{"formula": "monoclinic Zn6TeSO4", "sg": "Cm, no. 8", "xc": "PW91", "direction-averaged hole mass m_h (harmonic mean) [m_0]": 2.178}
{"formula": "tetragonal PbSnO2", "sg": "P4mm, no. 99", "case": "freestanding sheet, 1-layer", "xc": "DFT-LDA", "remark": "doubtful", "direction-averaged hole mass m_h (harmonic mean) [m_0]": 5.259}
{"formula": "2H-WTe2", "sg": "P63/mmc, no. 194", "case": "freestanding sheet, 1-layer", "xc": "DFT-LDA", "direction-averaged hole mass m_h (harmonic mean) [m_0]": 0.420}
{"formula": "tetragonal ordered Sr0.5Ca0.5PbTi2O6", "sg": "I4/mmm, no. 139", "xc": "rVV10", "remark": "doubtful", "direction-averaged hole mass m_h (harmonic mean) [m_0]": 1.465}
{"formula": "InGa2Al2N5", "sg": "Cm", "xc": "GGA-PBEsol", "direction-averaged hole mass m_h (harmonic mean) [m_0]": 0.925, "energy relative to the composition-weighted average of Ga3Al2N5 and In3Al2N5 in their Cm forms [meV atom⁻¹]": 13.10}
{"formula": "monoclinic ordered BeBr1.5Cl0.5", "sg": "Cm, no. 8", "xc": "DFT-LDA", "direction-averaged hole mass m_h (harmonic mean) [m_0]": 3.271}
{"formula": "rhombohedral AlInO3", "sg": "R32, no. 155", "xc": "GGA-PBE", "remark": "doubtful", "direction-averaged hole mass m_h (harmonic mean) [m_0]": 1.772}
{"formula": "Sb3GaSeS3Te2", "sg": "Cm", "xc": "rev-vdW-DF2", "remark": "doubtful: the gap is so narrow that the bands may be inverted", "direction-averaged hole mass m_h (harmonic mean) [m_0]": 0.427}
{"formula": "orthorhombic ordered GaP0.4As0.6", "sg": "Imm2, no. 44", "xc": "PBEsol+D3(BJ)", "direction-averaged hole mass m_h (harmonic mean) [m_0]": 0.144}
{"formula": "triclinic ordered Sr0.5Ca0.5MgO4", "sg": "P-1, no. 2", "xc": "r2SCAN meta-GGA", "remark": "doubtful", "direction-averaged hole mass m_h (harmonic mean) [m_0]": 1.411}
{"formula": "tetragonal CdPb3O4", "sg": "P4mm, no. 99", "case": "freestanding sheet, 2 layers thick", "xc": "DFT-LDA", "direction-averaged hole mass m_h (harmonic mean) [m_0]": 0.639}
{"formula": "Cs2PbGeI2Br4", "sg": "I4/mmm", "xc": "GGA-PBE", "direction-averaged hole mass m_h (harmonic mean) [m_0]": 0.065}